Q: What does r2SCAN+rVV10 give for K<sub>3</sub>Cr<sub>2</sub>HfSe<sub>6</sub> (C2/m)?
A: The plasma frequency is 0.93 eV, the rms Fermi velocity is 1.29 ×10⁵ m/s, the resistivity times mean free path is 79.7 ×10⁻¹⁶ Ω m², the lowest plasma frequency is 0.52 eV, the highest plasma frequency is 1.16 eV and the resistivity times mean free path along best axis is 54.5 ×10⁻¹⁶ Ω m².

Task: estimate the r²SCAN result for YPt<sub>3</sub>Zn<sub>2</sub> (P6<sub>3</sub>/mmc).
Answer: electrons per atom (filled shells, Y 4d) 2.1, band centre from the Fermi level (filled shells, Y 4d) -3.10 eV, electrons per atom (filled shells, Pt 5d) 9.2, band centre from the Fermi level (filled shells, Pt 5d) -3.29 eV, electrons per atom (filled shells, Zn 3d) 10 and band centre from the Fermi level (filled shells, Zn 3d) -7.31 eV